[RPBE//rev-vdW-DF2] CH3C(O)2CHC(CH)O(ads) → CH3C(O)2CHC(C)O(ads) + H(ads) on the Mo(110) surface (remark: not checked against measurements): reaction energy with each species adsorbed separately = -0.28 eV
[optB88-vdW//rev-vdW-DF2] ZnF2(ads) → ZnF(ads) + F(ads) on the Ru(0001) surface (remark: this method puts whole depositions too far uphill): reaction energy with each species adsorbed separately = 0.00 eV
[HSE06-D3(BJ)//r2SCAN+rVV10] amorphous SiO2 with 4.1 OH per nm², reaction O-H* + TiI4 → O-TiI3* + HI, 1.45 nm² cell (remark: not checked against measurements; one patch of a glass that a learned potential made; the slab has a lower form): final-state energy with products adsorbed, relative to reactants at infinite separation = -1.07 eV, overall reaction energy, separated reactants to separated products = -0.74 eV, ΔE_des (gaseous product) = 0.34 eV
[optB88-vdW//rev-vdW-DF2] decomposition of adsorbed Al(CH3)Cl2 to adsorbed AlCl2 and adsorbed CH3 on the Rh(211) surface (remark: this method puts whole depositions too far uphill): reaction energy with each species adsorbed separately = -0.46 eV